First-principles data

crystal & space group & case & theory & remark & result \\
\hline
Cl/WSi$_2$(112) (tetragonal, Si termination, O precoverage 12.1 nm⁻²) & - & slab area 1.24 × 10⁻¹⁴ cm² per cell & r2SCAN+rVV10//rev-vdW-DF2 & the same calculation in rev-vdW-DF2 missed its lab check on clean surfaces; the surface itself rearranges; the layer rearranges into a higher form than its reference, and a lower one may exist; may include a further rebuilding of the surface & ΔE$_{ads}$ (negative for stable adsorption) -3.74 eV; E$_{ads}$ − E$_{ads}$(clean surface), positive if weaker 0.19 eV \\
a shorted capacitor of polar (Pca21) ZrO2 (111) between Ru(0001) electrodes & - & 6 cation planes thick, hcp Ru strained to fit the film, abrupt single-domain model, polarization counted from cubic fluorite, with 1/2 F added for each outermost cation at its top interface, at the top electrode & PBEsol on r2SCAN+rVV10 geometries & the same calculation in r2SCAN+rVV10 missed its lab check; rough, as the potential in the film isn't linear; includes any change in the interface's bonding & n-type Schottky barrier for P away from the electrode relative to P toward it -0.22 eV \\
Pt$_2$Si & I4/mmm, No. 139 & freestanding 0.7-nm-thick (001)-oriented thin film, 5-atomic-layer slab with two Si-terminated surfaces & RPBE on rescaled r2SCAN geometries & this method missed its lab check on elements' work functions & work function 4.86 eV \\
β-Ga$_2$O$_3$ & - & substitutional Hf on the Ga site complexed with substitutional Ca on the Ga site, charge-state-specific ground-state geometry & HSE & the supercell may bias an open shell's anisotropy; it may have changed its form; not checked against measurements & ε(+1/0) − E$_{VBM}$ at -2% biaxial (001) strain 0.530 eV \\
amorphous gallium zinc oxide with an atomic Ga:Zn ratio of 1:1 & - & O vacancy holding one H (charge 0; as H on metal; the missing O was bonded to 1 Ga and 3 Zn; nearest metals Zn at 2.0 Å, Zn at 2.0 Å, Ga at 2.0 Å, Zn at 2.1 Å and Zn at 3.6 Å) & HSE & not checked against measurements; a learned potential made the glass & energy above the average of the two neighbouring charge states (positive values indicate a form that is never stable) 1.57 eV \\
XeF2 adsorbed on aminated monoclinic HfO2(001), with 3.8 bridging NH2 and 3.8 bridging OH per nm² & - & coverage 0.95 per nm², intact & ωB97M-V//r2SCAN+rVV10 & not checked against measurements; the surface is metastable, as it has a lower form; at best metastable, as a reacted form is lower in r2SCAN+rVV10 & binding energy to the surface (negative if bound) -0.64 eV \\
inward diffusion of F at the Mo/Si-terminated tetragonal MoSi$_2$(110) surface & - & the most weakly bound atom of an adsorbed layer of 5.6 F atoms/nm² (3 per cell), with the others left on the surface, from its most stable site on the surface to that 2.15 to 4.3 Å deep & rev-vdW-DF2 & not checked against measurements; a lower route may have been missed; the saddle leads to a state with a displaced host atom & overall activation energy (no ZPE) 4.98 eV \\
amorphous In-Zn oxide (In:Zn = 1:3) & - & Zn atom (bonded to 4 O; 3.63 Å from the defect) at an O vacancy (charge +2; the missing O was bonded to 4 Zn; nearest metals Zn at 1.8 Å, Zn at 1.9 Å, Zn at 2.0 Å, Zn at 2.1 Å and Zn at 3.0 Å) & HSE06 on r2SCAN geometries & such values missed their lab check; a learned potential made the glass; the sign means little, as η is near 1 & ⁶⁷Zn C_Q 17.7 MHz \\